Q: What does DFT-LDA give for perovskite SrTiO3 with 1 Sr replaced by Pb in a supercell of 8 formula units (at equilibrium lattice parameters) (remark: not checked against measurements)?
A: The ΔE vs. 0.875 SrTiO3 (perovskite) + 0.125 PbTiO3 (perovskite) is 7.1 meV per formula unit.